Simulation summary

Ga2AlAsTe3 [Cm], (010) surface, 10.2 Å film by HSE03 => calculated bandgap 1.12 eV
Sr4In2Ga, (10-11)-oriented film, ≈14-Å-thick layer with the outermost Sr substituted by Ca, indices in the ordered crystal's lattice basis by r²SCAN => calculated bandgap 0.00 eV
WB4 [P63/mmc], (10-10) surface, 10.2 Å film by HSE => calculated bandgap 0.00 eV
V2Pt3Zn [P4/mmm] by BEEF-vdW => calculated bandgap 0.00 eV
pucherite (BiVO4), (010) face, film thickness 11.9 Å by HSE => calculated bandgap 4.02 eV
Ca2CdO3 [P-3m1] by HSEsol => calculated bandgap 3.75 eV
Pb2SnS3 [Imm2] by SCAN => calculated bandgap 0.34 eV
Bi2AsTe [R-3m], (10-10) face, film thickness 3.9 Å by HSE => calculated bandgap 0.00 eV
YNbN2O [Pmc21] by PBEsol+DMFT => calculated bandgap 2.81 eV
Sc6ZnSe5 [C2/m] by HSE => calculated bandgap 0.00 eV
Ta2RuNiSi2 [R3m], (11-20) face, film thickness 4.1 Å by PBEsol+DMFT => calculated bandgap 0.00 eV
LiRhSe2 [P-3m1], (10-10) surface, 6.5 Å film by AM05 (remark: doubtful: the gap is so narrow that the bands may be crossed or inverted) => calculated bandgap 0.10 eV
ordered Hf0.8Zr0.2Se2 [C2/m], ultrathin sheet, layer count 1 by HSE06+D3 => calculated bandgap 1.27 eV
Zr2TiIr2In3 [Amm2], (010) face, film thickness 6.4 Å by PBEsol+DMFT => calculated bandgap 0.00 eV
Pt4Cu3 [I4/mmm], (100) face, film thickness 4.1 Å by r²SCAN+SOC => calculated bandgap 0.00 eV
TiIrZn2 [P21/m] by GGA-PBEsol => calculated bandgap 0.00 eV